Simulation summary

crystal & symmetry & system & method & remark & net magnetization [Bohr magnetons per atom] \\
\hline
Cs2V2O5F2 & C2/c & - & PBE+U & - & 0.00 \\
MnMoN2 & P-6m2 & - & DFT-PBEsol & - & 0.00 \\
TaCrC2 & P4/mmm & - & DFT (r2SCAN) & - & 0.63 \\
RuCo & Pm-3m & - & BLYP & - & 0.82 \\
NiCu & Pm-3m & - & DFT-PBE & - & 0.04 \\
Li4FeTe3O12 & P2 & - & PBE+U & - & 0.22 \\
CrVS2Se2 & P3m1 & - & rev-vdW-DF2 & - & 0.12 \\
Hf3NbFe8 & P3m1 & +0.8% uniaxial strain along [0001] & DFT-PBE & - & 0.98 \\
V4Ni4GaSi3 & P-43m & - & DFT-PBE & - & 0.22 \\
Cs2LiMnC6N6 & Fm-3m & -1% uniaxial strain along [110] & DFT-PBE & - & 0.12 \\
PdNi2 & Immm & +2% biaxial strain in the (010) plane & DFT-PBEsol & - & 0.55 \\
Mn5FeSn2 & Amm2 & -1.2% biaxial strain in the (010) plane & DFT (LDA) & - & 1.41 \\
MnSn3Te4 & Pm-3m & - & DFT-PBE & not the ground state & 0.63 \\
RbKMnF4 & I4mm & - & DFT-PBEsol & - & 0.71 \\
TiPtSe2Te2 & P-3m1 & at 3 GPa & DFT (LDA) & - & 0.00 \\
MnFePtNi & Pmmm & +2.4% biaxial strain in the (001) plane, other dimensions held & DFT (LDA) & - & 0.00 \\
Co7Sn4 & P-6m2 & - & DFT-PBE & - & 0.47 \\
Na4RuIrO6 & C2 & - & LAK & - & 0.25 \\
Mn2STe & R3m & +1.5% shear strain between [0001] and [11-20] & DFT-PBE & - & 2.42 \\
Co2AlNi & P-6m2 & - & LAK & - & 1.05 \\
K2CoSe2 & Ibam & - & DFT-PBEsol & not the ground state & 0.60 \\
NaCrSi3O8 & Pc & - & PBE+U & - & 0.23 \\
MnS & I-4m2 & -1.5% biaxial strain in the (001) plane & DFT-PBEsol & - & 0.00 \\
Mo2CoNiSi2 & R-3m & - & WC & - & 0.30 \\